Simulation summary

With GLLB-SC, we obtain for Zn₂HgCdTe₄ (space group #6) a CBM effective mass of 0.06 mₑ.
With BEEF-vdW, we obtain for lanthanum chromate(V) (space group #88) (remark: doubtful: it includes the strain energy of another functional's geometry) a ΔHf of -2.7 eV atom⁻¹.
With OFR2, we obtain for PdSi2 (space group C2/m) a mean atomic volume of 15 Å^3/atom.
With r²SCAN+D3(BJ), we obtain for CH7F5N6O2S (space group P-1) (remark: without LO-TO splitting) a highest optical phonon frequency at Γ of 3675 cm^-1.
Calculations on USb2 (space group P4/nmm) with DFT (LDA) (remark: not the ground state; doubtful: differences from other cells or methods may come from unequal k-meshes, smearings or other settings) yield a spin polarization around the Fermi energy of 82.91 %.
Calculations on Pt₈Fe₃ (space group #12) with DFT-HSE06 yield a density of states within about 0.4 eV of the Fermi energy of 0.413 states/eV per atom, a spin polarization around the Fermi energy of -30.47 % and a maximum atom-resolved spin moment of 3.756 Bohr magnetons.
Calculations on InLuOSe₂ (space group #129) with DFT-PBEsol yield a ΔHf of -1.7 eV atom⁻¹.
Calculations on Hg₄Sr₂Ba (space group #71) (ε_biax = -3% in the (001) plane) with DFT-PBEsol yield a computed band gap Eg of 0.0 eV.